Relaxed structures from a DFT study of interstitial O at the threading screw (c-type) dislocation in AlN (P63mc)

They can include metastable forms and reference structures, such as a clean host or a free molecule. Learned potentials proposed many of the starting structures, and made any amorphous part.

The defect in the dipole's cell (Al336N336O, charge -2), relaxed in r2SCAN:
673
Lattice="17.0646 -18.8737 2.4891 20.2065 18.8737 -2.4891 0 0 9.9566" pbc="T T T"
N 26.642 11.68 -1.44
N 15.848 14.33 -1.37
N 17.377 11.673 -1.348
N 23.546 11.702 -1.256
N 20.454 11.698 -1.226
N 18.909 14.41 -1.146
N 22.007 14.407 -1.086
Al 14.23 9.887 -1.011
Al 26.666 9.869 -0.898
N 20.454 17.113 -0.863
Al 15.794 7.223 -0.809
Al 25.091 7.2 -0.755
Al 17.346 9.889 -0.768
Al 15.797 12.551 -0.847
Al 20.444 9.895 -0.661
Al 23.55 9.895 -0.703
Al 18.893 12.595 -0.651
Al 25.118 12.574 -0.699
Al 18.889 7.196 -0.634
Al 21.992 7.198 -0.612
Al 22.002 12.59 -0.6
Al 17.328 15.294 -0.585
Al 17.335 4.506 -0.53
Al 23.552 4.502 -0.482
Al 20.436 4.504 -0.431
Al 20.448 15.285 -0.441
Al 18.887 1.811 -0.189
Al 21.984 1.812 -0.155
Al 25.127 1.786 -0.2
N 4.926 4.511 -0.129
Al 1.819 0.884 0.034
Al 32.848 0.917 0.028
Al 35.997 0.879 0.041
Al 17.319 -0.88 0.128
Al 20.442 -0.878 0.139
Al 4.907 0.88 0.059
N 32.835 4.505 0.09
N 7.984 4.617 0.091
Al 14.124 -0.926 0.215
Al 23.565 -0.866 0.218
Al 7.943 0.923 0.236
N 9.334 2.077 0.166
N 28.094 -2.052 0.334
Al 26.685 -0.83 0.412
N 9.597 7.207 0.415
Al 15.776 -3.581 0.509
Al 6.458 3.594 0.465
Al 25.103 -3.568 0.623
N 29.67 4.389 0.607
N 11.155 4.505 0.597
N 11.152 9.886 0.571
N 29.786 -4.537 0.713
N 29.531 0.468 0.738
Al 11.057 1.491 0.673
Al 31.312 3.44 0.71
Al 12.671 -3.537 0.824
Al 7.979 6.349 0.812
N 12.704 7.201 0.775
N 28.178 7.161 0.834
Al 26.614 -6.327 0.949
Al 9.447 3.77 0.881
N 14.256 9.888 0.89
N 7.98 -4.492 1.036
N 31.465 -1.948 1.035
Al 29.715 -1.295 1.029
N 12.863 1.96 1.049
N 26.632 9.866 1.002
N 15.814 12.584 1.049
Al 28.12 -3.713 1.055
N 26.569 4.458 1.121
N 14.27 4.552 1.116
N 15.807 7.207 1.091
N 25.059 7.189 1.14
N 17.357 9.896 1.131
Al 11.132 -6.296 1.161
N 9.564 -1.748 1.205
Al 29.766 6.205 1.196
Al 11.114 6.304 1.18
N 20.441 9.9 1.24
N 23.532 9.9 1.197
N 18.904 12.61 1.249
N 25.093 12.592 1.203
Al 9.569 -9.006 1.285
Al 29.742 -6.311 1.299
N 4.903 -4.477 1.319
N 18.886 7.186 1.266
N 21.974 7.192 1.29
Al 12.67 8.998 1.335
N 21.997 12.605 1.3
N 17.359 15.32 1.311
N 17.328 4.474 1.369
N 23.499 4.486 1.421
Al 28.22 8.946 1.429
Al 8.016 -6.312 1.528
Al 9.567 -3.63 1.495
N 6.436 -1.779 1.504
N 34.403 -1.733 1.519
N 20.414 4.48 1.47
Al 14.229 11.684 1.476
N 20.457 15.308 1.457
Al 31.323 -3.673 1.585
N 3.355 -1.77 1.628
N 15.752 1.746 1.607
Al 28.099 3.52 1.589
Al 12.696 3.678 1.571
Al 14.23 6.343 1.592
Al 26.642 6.271 1.608
Al 15.785 9.006 1.629
Al 26.653 11.636 1.641
N 18.849 1.77 1.712
N 21.917 1.777 1.748
N 24.914 1.764 1.703
Al 25.098 8.976 1.702
Al 17.341 11.689 1.732
Al 15.783 14.38 1.696
Al 17.326 6.298 1.831
Al 18.888 8.992 1.801
Al 21.993 8.994 1.831
Al 23.551 11.683 1.821
Al 6.47 -3.616 1.891
N 1.815 0.927 1.933
N 35.974 0.938 1.933
Al 15.762 3.605 1.939
Al 20.432 6.298 1.932
Al 23.537 6.297 1.875
Al 20.442 11.693 1.851
Al 18.883 14.395 1.928
Al 3.357 -3.601 2.04
N 17.302 -0.932 2.024
N 20.426 -0.924 2.043
N 4.911 0.928 1.963
N 32.757 1.031 1.971
Al 25.056 3.592 2.011
Al 22 14.382 1.991
N 14.095 -0.979 2.137
N 23.546 -0.926 2.134
Al 32.78 -0.876 2.101
N 7.946 0.934 2.099
O 27.7 1.781 2.087
Al 18.868 3.603 2.11
Al 21.969 3.607 2.138
Al 7.891 -0.894 2.204
Al 10.686 -0.742 2.185
Al 14.124 0.943 2.208
Al 20.442 17.075 2.214
N 15.769 -14.36 2.337
N 18.887 -14.368 2.285
N 18.877 -3.609 2.295
N 21.993 -3.608 2.342
N 26.665 -0.964 2.327
Al 1.798 -0.907 2.322
Al 4.896 -0.914 2.304
Al 35.948 -0.899 2.288
N 15.757 -3.619 2.405
Al 29.083 0.576 2.397
Al 17.301 0.909 2.37
Al 20.397 0.913 2.429
N 10.961 0.976 2.422
N 6.478 3.619 2.37
N 17.329 -11.679 2.476
N 20.438 -11.672 2.469
N 18.883 -8.982 2.516
N 17.326 -6.295 2.5
N 20.437 -6.288 2.469
N 25.107 -3.624 2.53
Al 26.283 0.824 2.503
Al 23.441 0.921 2.472
N 14.211 -11.672 2.634
N 23.529 -11.642 2.608
N 15.775 -8.997 2.611
N 21.988 -8.971 2.569
N 23.55 -6.295 2.588
Al 3.361 1.783 2.633
Al 34.394 1.793 2.635
N 14.213 -6.342 2.684
N 12.643 -3.688 2.729
Al 15.746 -1.77 2.75
Al 18.876 -1.779 2.708
N 9.553 3.69 2.739
N 31.296 3.673 2.651
N 8.025 6.324 2.712
Al 17.327 -15.29 2.804
Al 20.429 -15.294 2.819
N 25.102 -8.992 2.763
N 26.651 -6.327 2.849
Al 21.993 -1.778 2.759
Al 6.439 1.782 2.753
Al 14.222 -15.29 2.915
N 11.07 -11.697 2.934
N 12.643 -8.997 2.853
Al 25.11 -1.792 2.926
N 29.738 -1.141 2.933
Al 4.913 4.487 2.946
Al 18.883 -12.593 3
Al 17.336 -4.477 2.987
Al 20.438 -4.471 2.957
N 28.187 -3.696 2.954
Al 9.493 1.842 3.034
Al 15.78 -12.593 3.075
Al 21.975 -12.584 3.069
Al 17.34 -9.896 3.124
Al 20.433 -9.882 3.107
Al 18.889 -7.179 3.083
Al 21.983 -7.17 3.131
N 11.086 -6.31 3.062
Al 23.539 -4.474 3.075
Al 32.888 4.528 3.117
N 11.155 6.275 3.08
N 29.741 6.322 3.092
Al 23.517 -9.866 3.24
N 9.531 -9.002 3.184
Al 15.797 -7.206 3.187
N 29.779 -6.306 3.199
Al 14.248 -4.544 3.179
Al 31.302 1.948 3.241
Al 7.978 4.521 3.223
N 12.704 8.971 3.236
Al 12.667 -12.6 3.293
Al 14.232 -9.896 3.288
Al 25.073 -7.193 3.325
Al 12.735 -1.967 3.322
N 28.189 8.987 3.331
N 7.958 -6.338 3.429
Al 26.601 -4.525 3.379
N 9.428 -3.733 3.365
Al 28.188 -1.888 3.413
N 14.263 11.67 3.375
Al 26.631 -9.876 3.498
Al 12.68 -7.214 3.458
N 31.337 -3.593 3.477
N 12.665 3.517 3.47
N 28.051 3.833 3.462
N 14.243 6.271 3.486
N 26.577 6.365 3.503
Al 9.564 7.195 3.486
N 15.804 8.975 3.527
N 26.635 11.668 3.542
Al 11.117 -9.922 3.579
Al 28.186 -7.19 3.625
Al 29.728 4.533 3.647
N 25.067 9.009 3.601
N 17.368 11.676 3.629
N 15.845 14.364 3.585
Al 11.104 -4.525 3.654
Al 11.071 4.495 3.694
N 17.339 6.269 3.73
N 18.899 8.977 3.7
N 21.987 8.991 3.732
Al 11.121 9.891 3.651
N 23.544 11.705 3.721
Al 9.566 -7.228 3.811
Al 29.735 -4.512 3.793
N 6.433 -3.581 3.801
N 10.97 -1.386 3.791
N 29.6 1.443 3.836
N 15.777 3.561 3.829
N 20.43 6.278 3.831
N 23.515 6.286 3.776
N 20.454 11.695 3.752
N 18.916 14.398 3.83
N 3.345 -3.573 3.94
N 25.044 3.575 3.911
Al 12.659 7.192 3.865
Al 28.21 7.185 3.905
N 22.012 14.407 3.892
N 32.829 -0.811 4.009
N 18.871 3.574 4.008
N 21.961 3.578 4.037
Al 14.224 9.886 3.969
Al 7.969 -4.607 4.149
Al 31.157 -1.767 4.128
N 7.914 -0.875 4.052
N 14.118 0.862 4.123
Al 26.66 9.867 4.083
Al 15.791 12.573 4.12
N 20.474 17.106 4.114
Al 9.293 -2.066 4.192
N 1.804 -0.877 4.221
N 4.89 -0.879 4.203
N 35.967 -0.868 4.183
Al 27.873 2.078 4.194
Al 14.191 4.488 4.169
Al 26.574 4.626 4.222
Al 15.771 7.193 4.168
Al 25.076 7.228 4.227
Al 17.336 9.885 4.208
N 26.464 0.825 4.328
N 17.298 0.875 4.263
N 20.406 0.882 4.327
Al 12.456 1.766 4.288
Al 18.877 7.192 4.342
Al 20.44 9.893 4.317
Al 23.545 9.902 4.275
Al 18.893 12.587 4.326
Al 25.117 12.577 4.279
Al 4.902 -4.509 4.396
N 23.483 0.886 4.373
Al 17.306 4.496 4.445
Al 21.984 7.199 4.368
Al 22.002 12.59 4.378
Al 17.343 15.275 4.396
N 3.403 1.813 4.532
N 34.51 1.862 4.52
Al 20.422 4.503 4.547
Al 23.531 4.505 4.498
Al 20.454 15.28 4.536
Al 6.436 -1.816 4.638
N 15.81 -1.824 4.646
N 18.9 -1.808 4.607
Al 34.354 -1.782 4.569
Al 15.701 1.802 4.625
N 17.33 -15.251 4.704
N 20.438 -15.259 4.719
Al 3.349 -1.809 4.712
N 22.017 -1.806 4.66
N 6.533 1.807 4.655
N 14.218 -15.228 4.808
N 25.17 -1.806 4.833
Al 18.851 1.81 4.784
Al 21.955 1.819 4.843
N 4.953 4.502 4.849
N 18.89 -12.571 4.9
N 17.342 -4.502 4.886
N 20.454 -4.491 4.858
Al 25.038 1.823 4.858
N 9.714 1.852 4.892
N 15.777 -12.561 4.975
N 21.994 -12.568 4.97
N 17.342 -9.887 5.023
N 20.446 -9.877 5.008
N 18.896 -7.187 4.983
N 22.004 -7.179 5.032
N 23.576 -4.49 4.979
Al 1.837 0.887 5.009
Al 4.947 0.877 5.048
Al 36.02 0.9 4.994
N 32.957 4.674 5.009
Al 17.322 -17.084 5.103
N 23.547 -9.872 5.139
N 15.799 -7.221 5.086
N 14.275 -4.613 5.075
Al 17.353 -0.882 5.097
Al 20.454 -0.879 5.12
Al 33.007 0.945 5.087
N 31.637 2.152 5.095
N 8.066 4.513 5.113
N 12.661 -12.525 5.179
N 14.221 -9.869 5.185
N 25.111 -7.197 5.223
N 12.916 -2.077 5.157
Al 14.308 -0.929 5.241
Al 23.574 -0.871 5.202
Al 8.14 0.916 5.164
N 26.679 -4.51 5.27
N 28.362 -1.774 5.332
Al 15.778 -14.389 5.421
Al 18.881 -14.391 5.363
N 26.665 -9.89 5.397
N 12.657 -7.203 5.359
Al 18.9 -3.573 5.375
Al 22.005 -3.567 5.423
N 9.611 7.195 5.383
Al 20.433 -11.683 5.548
N 11.098 -9.881 5.478
N 28.226 -7.204 5.524
Al 20.445 -6.268 5.548
Al 15.8 -3.596 5.47
Al 26.706 -0.805 5.452
Al 6.484 3.577 5.46
N 29.74 4.559 5.525
N 11.153 9.881 5.548
Al 17.34 -11.692 5.554
Al 18.892 -8.98 5.594
Al 21.984 -8.967 5.65
Al 17.349 -6.283 5.575
N 11.094 -4.505 5.555
Al 25.11 -3.552 5.628
Al 11.185 -1.51 5.648
Al 29.85 1.627 5.617
N 11.179 4.499 5.587
Al 14.236 -11.677 5.702
Al 23.517 -11.667 5.695
Al 15.802 -9.002 5.689
N 9.54 -7.204 5.712
Al 23.546 -6.264 5.669
N 29.798 -4.517 5.684
Al 31.454 3.875 5.744
Al 25.083 -8.979 5.843
Al 14.273 -6.352 5.775
Al 9.583 3.522 5.803
Al 8.021 6.293 5.782
N 12.701 7.189 5.762
N 28.174 7.21 5.812
Al 12.681 -9 5.929
Al 26.64 -6.283 5.926
Al 12.803 -3.778 5.859
N 14.256 9.879 5.866
Al 11.123 -11.686 6.007
Al 28.204 -3.562 5.997
N 9.378 -1.967 6.005
N 26.637 9.903 5.983
N 15.833 12.553 6.019
Al 11.13 -6.312 6.125
N 7.969 -4.556 6.054
N 31.376 -1.806 6.064
N 28.064 1.98 6.072
N 14.26 4.484 6.051
N 26.53 4.59 6.09
N 15.801 7.187 6.063
N 25.052 7.232 6.124
N 17.359 9.88 6.106
N 12.68 1.735 6.22
Al 11.112 6.284 6.169
Al 29.775 6.301 6.202
N 18.889 7.182 6.243
N 20.443 9.898 6.218
N 23.53 9.915 6.175
N 18.911 12.6 6.228
N 25.102 12.608 6.179
Al 9.571 -9.006 6.259
Al 29.74 -6.289 6.285
N 4.904 -4.472 6.297
N 17.332 4.477 6.348
N 21.976 7.194 6.268
Al 12.672 8.989 6.313
N 22.001 12.609 6.278
N 17.376 15.299 6.303
N 20.427 4.478 6.448
N 23.514 4.484 6.395
Al 28.221 8.984 6.414
Al 14.234 11.675 6.448
N 20.468 15.305 6.436
Al 8.011 -6.351 6.53
Al 9.545 -3.691 6.522
Al 31.318 -3.621 6.508
N 6.484 -1.751 6.535
N 34.443 -1.779 6.472
N 15.81 1.775 6.529
Al 12.677 3.617 6.506
Al 28.134 3.724 6.53
Al 14.225 6.3 6.545
N 3.375 -1.768 6.614
Al 26.633 6.342 6.629
Al 15.783 8.991 6.601
Al 26.674 11.679 6.621
Al 29.88 -0.943 6.658
N 18.885 1.773 6.684
N 21.989 1.777 6.737
N 25.123 1.777 6.739
Al 25.098 9.009 6.688
Al 17.352 11.669 6.709
Al 15.819 14.321 6.686
Al 17.329 6.297 6.809
Al 18.892 8.986 6.779
Al 21.997 8.996 6.809
Al 20.45 11.69 6.83
Al 23.559 11.695 6.8
Al 6.477 -3.611 6.871
N 1.859 0.926 6.909
N 4.963 0.929 6.942
N 33.134 0.911 6.926
N 36.069 0.936 6.895
Al 15.772 3.61 6.916
Al 20.438 6.296 6.91
Al 23.543 6.303 6.851
Al 18.9 14.384 6.91
N 17.369 -17.048 6.997
Al 3.363 -3.599 7.022
N 17.349 -0.929 7.003
N 20.457 -0.92 7.02
Al 25.103 3.631 7.008
Al 22.012 14.384 6.969
Al 8.113 -0.952 7.149
N 14.301 -0.945 7.108
N 23.585 -0.917 7.097
Al 32.898 -0.9 7.09
N 8.163 0.973 7.083
Al 18.881 3.605 7.085
Al 21.992 3.608 7.124
Al 11.583 0.699 7.194
N 30.234 0.827 7.164
Al 14.367 0.88 7.223
Al 20.461 17.073 7.19
N 18.904 -14.367 7.264
N 15.797 -14.348 7.321
N 18.894 -3.606 7.275
N 22.009 -3.6 7.322
Al 1.817 -0.908 7.3
Al 4.935 -0.912 7.287
N 26.77 -0.9 7.337
Al 35.974 -0.902 7.251
Al 17.352 0.912 7.345
N 20.451 -11.675 7.449
N 20.447 -6.287 7.448
N 15.781 -3.62 7.377
N 11.27 -1.017 7.418
Al 20.448 0.916 7.406
N 6.502 3.616 7.355
N 17.344 -11.672 7.454
N 18.893 -8.981 7.495
N 22 -8.977 7.549
N 17.338 -6.294 7.476
N 25.129 -3.586 7.521
Al 23.58 0.931 7.45
N 23.555 -11.673 7.592
N 14.245 -11.619 7.603
N 15.79 -8.979 7.589
N 23.559 -6.285 7.568
Al 26.82 1.059 7.551
Al 3.397 1.783 7.608
Al 31.663 1.922 7.592
N 31.359 3.778 7.577
N 25.107 -8.996 7.74
N 14.231 -6.323 7.676
N 12.699 -3.702 7.72
Al 18.907 -1.775 7.69
Al 22.026 -1.763 7.738
Al 6.516 1.765 7.689
Al 34.556 1.791 7.665
N 9.612 3.676 7.708
N 8.039 6.334 7.673
Al 17.345 -15.287 7.785
Al 20.447 -15.294 7.796
N 12.653 -8.975 7.83
N 26.658 -6.327 7.818
Al 15.819 -1.786 7.771
Al 14.239 -15.262 7.883
N 11.094 -11.648 7.916
Al 20.453 -4.468 7.936
N 28.221 -3.69 7.876
Al 25.164 -1.715 7.908
Al 4.926 4.48 7.928
Al 15.793 -12.578 8.047
Al 18.893 -12.591 7.978
N 11.09 -6.28 8.027
Al 17.352 -4.48 7.962
Al 12.759 -1.86 8.032
Al 21.988 -12.593 8.051
Al 17.348 -9.889 8.103
Al 20.441 -9.884 8.086
Al 18.898 -7.178 8.061
Al 21.993 -7.17 8.109
Al 23.558 -4.457 8.056
N 11.159 6.298 8.07
N 29.753 6.305 8.101
Al 23.53 -9.883 8.216
N 9.535 -8.97 8.162
Al 15.81 -7.195 8.174
N 29.778 -6.311 8.183
Al 14.278 -4.525 8.206
Al 8.008 4.535 8.152
Al 32.911 4.538 8.156
N 12.708 8.981 8.213
Al 12.723 -12.502 8.287
Al 14.249 -9.862 8.268
Al 25.08 -7.194 8.298
Al 26.627 -4.521 8.327
Al 9.526 1.954 8.291
N 28.125 3.749 8.329
N 28.189 8.979 8.314
N 14.27 11.663 8.348
Al 12.686 -7.193 8.431
N 7.997 -6.274 8.426
N 31.402 -3.7 8.399
N 9.578 -3.532 8.42
N 12.817 3.72 8.374
N 14.283 6.326 8.446
Al 26.634 -9.888 8.473
Al 28.16 -1.931 8.453
N 29.859 -1.256 8.49
N 26.594 6.318 8.518
Al 9.565 7.198 8.469
N 15.817 8.991 8.502
Al 11.125 -9.883 8.562
Al 28.185 -7.194 8.604
Al 29.74 4.455 8.631
N 25.075 9.001 8.584
Al 11.12 9.884 8.628
Al 11.174 -4.506 8.653
Al 11.143 4.513 8.655
N 17.351 6.278 8.711
N 23.517 6.284 8.749
N 18.905 8.979 8.68
N 21.989 8.991 8.71
Al 9.582 -7.199 8.804
Al 29.752 -4.509 8.762
N 6.463 -3.564 8.762
N 11.284 1.359 8.784
N 15.807 3.574 8.826
N 20.436 6.279 8.809
Al 12.676 7.207 8.832
N 3.362 -3.571 8.921
N 25.053 3.579 8.894
Al 28.217 7.163 8.891
N 32.914 -0.875 8.969
Al 29.984 0.653 9.023
N 18.89 3.575 8.984
N 21.973 3.581 9.02
Al 8.047 -4.496 9.11
Al 31.434 -1.981 9.145
N 8.123 -0.869 9.064
N 14.339 0.863 9.068
Al 9.784 -1.774 9.22
N 1.824 -0.879 9.199
N 4.943 -0.878 9.18
N 35.992 -0.873 9.154
N 17.355 0.876 9.243
Al 12.957 2.052 9.195
Al 26.686 4.48 9.172
Al 14.272 4.594 9.169
N 20.428 0.88 9.3
N 23.508 0.878 9.331
Al 4.93 -4.495 9.373
N 26.61 0.822 9.403
N 31.431 1.884 9.443
N 3.373 1.814 9.506
Al 6.539 -1.807 9.557
N 18.876 -1.805 9.591
N 22.004 -1.803 9.64
Al 34.407 -1.794 9.571
N 6.451 1.824 9.583
N 34.462 1.818 9.562
N 17.349 -15.25 9.687
N 20.455 -15.259 9.696
Al 3.381 -1.807 9.683
N 15.736 -1.809 9.672
Al 15.808 1.808 9.668
N 14.238 -15.238 9.793
N 20.442 -4.489 9.837
N 25.124 -1.819 9.803
N 15.784 -12.553 9.948
N 18.894 -12.567 9.878
N 17.319 -4.493 9.865
N 12.556 -1.86 9.89
N 21.999 -12.573 9.95
N 17.336 -9.876 10.003
N 20.443 -9.876 9.986
N 18.886 -7.182 9.962
N 21.996 -7.182 10.009
N 23.559 -4.499 9.955
Al 17.376 -17.085 10.085
N 23.542 -9.878 10.113
N 15.776 -7.189 10.071
N 14.198 -4.515 10.097
N 12.688 -12.517 10.186
N 14.222 -9.858 10.167
N 25.093 -7.221 10.197
N 26.634 -4.593 10.225
Al 18.895 -14.388 10.342
N 12.643 -7.192 10.33
Al 15.793 -14.378 10.393
N 26.662 -9.891 10.375
Al 18.886 -3.572 10.352
Al 21.998 -3.567 10.397
Al 17.343 -11.685 10.532
Al 20.437 -11.683 10.526
N 11.097 -9.877 10.46
N 28.218 -7.217 10.506
Al 20.439 -6.267 10.525
N 11.073 -4.506 10.547
Al 18.889 -8.977 10.572
Al 21.981 -8.969 10.625
Al 17.339 -6.274 10.557
Al 23.538 -6.271 10.643
Al 14.253 -11.664 10.695
Al 23.522 -11.67 10.665
Al 15.795 -8.982 10.671
N 9.542 -7.197 10.701
Al 14.233 -6.298 10.749
Al 25.075 -8.992 10.819
Al 12.678 -8.99 10.909
Al 11.126 -11.688 10.994
N 17.344 -17.057 11.985
